Calculated properties

r2SCAN predicts that the SrRh2O4 (100) surface in Pnma has an ionization energy of 1.51 eV. r2SCAN predicts that the (0001) surface of NaHf5Ta3Sb4S24 in P312 has an ionization energy of 5.56 eV. r2SCAN predicts that the Pr3Ta3N8 (001) surface in P2_1/c (remark: 4f levels left out) has an ionization energy of 5.14 eV. r2SCAN+rVV10 predicts that the CaO2 (001) surface in I4/mmm has an ionization energy of 5.67 eV. r2SCAN+rVV10 predicts that the TaOBr3 (20-1) surface in C2/m has an ionization energy of 7.21 eV. r2SCAN+rVV10 predicts that the SnO (010) surface in Cmcm has an ionization energy of 5.11 eV. When SnO (P4/nmm) is measured, the ionisation energy is 4.65 eV (film, p-type, measured in air, photoelectron spectroscopy in air). r2SCAN predicts that a (001)-oriented surface of AgScInO3(OH) in P2_1/m has an ionization energy of 5.04 eV. r2SCAN+U predicts that the (101) surface of Mn2CrSbO6 in P21/c has an ionization energy of 5.51 eV.